Q: What does transition-state theory on r2SCAN+rVV10 (no better than guessing on published processes) give for the initial uptake of tricarbonyl(trimethylenemethane)ruthenium after the inhibitor trimethoxy(propyl)silane (100 Pa; a layer with a one-molecule gap in each cell wherever it stays) on bare Ru(0001) versus methylated amorphous SiO2 (a model of SiOCH), with 2.8 Si-CH3 and 1.4 OH per nm² (precursor at 10 Pa) (remark: this method missed its lab check on sticking probabilities; first steps on ideal surfaces, not a film's selectivity; one patch of a glass that a learned potential made; the slab may have a lower form; this approach missed its lab check on selectivity; uptake on Ru(0001) may be too high; uptake on SiOCH may be too low)?
A: The log10(R_Ru(0001)/R_SiOCH) for uptake at 150 °C is 11.0.